* hexagonal WSi2 (space group P6222), +2.4% biaxial strain in the (0001) plane: WC energy relative to the unstrained cell 19.31 meV/atom, mean in-plane stress, positive in tension 9.062 GPa
* monoclinic MoReTe4 (space group C2/m, no. 12), uniaxially strained by -1.2% along [010]: rev-vdW-DF2 (remark: doubtful) energy relative to the unstrained cell 1.027 meV/atom
* rhombohedral Li2TaNbO6 (space group R3, no. 146), under uniaxial strain of +4.5% in the [1-100] direction, other dimensions fixed: PBEsol energy relative to the unstrained cell 12.05 meV/atom, uniaxial stress, positive in tension 8.188 GPa
* orthorhombic SnSiO4 (space group Pmn21, no. 31), under biaxial strain of +1.5% in the (100) plane, other dimensions fixed: PET-MAD-S 1.6 (machine-learned potential) energy relative to the unstrained cell 7.360 meV/atom, mean in-plane stress, positive in tension 7.507 GPa
* Al2GaP2As (space group P3m1), +2% uniaxial strain along [11-20], other dimensions held: GFN1-xTB (tight binding) energy relative to the unstrained cell 3.125 meV/atom, uniaxial stress, positive in tension 2.236 GPa
* Ta2O5 (space group Cmmm), -1.6% uniaxial strain along [001]: PBE energy relative to the unstrained cell 8.359 meV/atom, uniaxial stress, positive in tension -11.61 GPa
* MnRuAs (space group P-62m), -3% biaxial strain in the (0001) plane, other dimensions held: PBE (remark: doubtful) energy relative to the unstrained cell 36.19 meV/atom
* cotunnite-type CaH2, under +6.75% shear between [001] and [100]: PET-OMAD-S (machine-learned potential) energy relative to the unstrained cell 5.720 meV/atom, shear stress 2.402 GPa